DFT results

ZrWO5 (I4mm)
functional: HSE06@PBE
theoretical band gap: 3.19 eV

W$_3$MoSe$_4$Te$_4$ (Pmm2), -1% uniaxial strain parallel to [001]
functional: PBE+D3(BJ)
first-shell Mo bond distance (max.): 2.704 Å
average Poisson strain: 0.202 %

WO2F (P4/mmm)
functional: r2SCAN meta-GGA
theoretical band gap: 0.00 eV

Bi2PbHfO6 (Pmm2)
functional: MACE-MPA-0 (machine-learned potential)
formation enthalpy: -1.87 eV atom⁻¹

HfWO$_5$ (I4mm), at a pressure of 6 GPa
functional: DFT (PBE)
mean atomic volume: 18.7 Å³ per atom

MoReS$_2$Se$_2$ (P$\bar{6}$m2)
functional: PBE+D3(BJ)
ρ: 7.479 g/cm3
mean distance to the closest neighbouring atom: 2.458 Å
cell parameter a: 3.260 Å
lattice constant c: 12.16 Å
avg. NN distance at the Mo site (6 neighbors): 2.525 Å

Ca$_3$Sr (Pm$\bar{3}$m)
functional: DFT (PBEsol)
longitudinal wave speed c$_L$ in a polycrystal: 3.518 km s⁻¹
transverse elastic wave velocity in the polycrystal: 1.797 km s⁻¹
elastic Debye temperature θ$_D$: 170.7 K

SnSi$_5$Ge$_6$ (C2), (010) biaxial strain, ε = +1%
functional: DFT (PBE)
mean atomic volume: 23.6 Å³ per atom